Simulation summary

According to TASK, Zn-site Zr in stannite-type Cu2ZnSiTe4 (1-in-5 replacement) has a total magnetization of the cell of 2 μB and a maximum local spin moment of 0.949 μB.
At the PET-OMat-S (machine-learned potential) level, tetragonal Y3PdCu2 in P4/mmm shows a cell volume per atom of 21.2 Å³ per atom.